Crystal & Space group & System & Functional & Surface energy [J/m²] \\
\hline
(001) BaH$_{4}$O$_{2}$Br$_{2}$ surface & #15 & 3.8 Å film & DFT (r2SCAN) & 0.23 \\